{"formula": "ion-pair production in the gas phase (e + Nb(SiH3)F4 → Nb(SiH3)F3⁺ + F⁻ + e)", "xc": "r²SCAN-D4//ωB97X-D3(BJ)", "remark": "not checked against measurements; a ground state's spin is unsure", "thermochemical threshold energy at 0 K [eV]": 9.85}
{"formula": "gas-phase dissociative ionization e⁻ + BMe(OH2) → BMe⁺ + H2O + 2 e⁻", "xc": "CCSD(T)//ωB97X-D3(BJ)", "remark": "not checked against measurements", "thermochemical threshold energy at 0 K [eV]": 9.02}
{"formula": "the gas-phase dissociative ionization e⁻ + RuF(NH2) → RuF⁺ + NH2 + 2 e⁻", "xc": "CCSD(T)//ωB97X-D3(BJ)", "remark": "not checked against measurements", "thermochemical threshold energy at 0 K [eV]": 11.64}
{"formula": "the gas-phase dissociative electron attachment e⁻ + InH(NEt2) → InH⁻ + NEt2", "xc": "ωB97M-V//ωB97X-D3(BJ)", "remark": "not checked against measurements", "thermochemical threshold energy at 0 K [eV]": 0.77}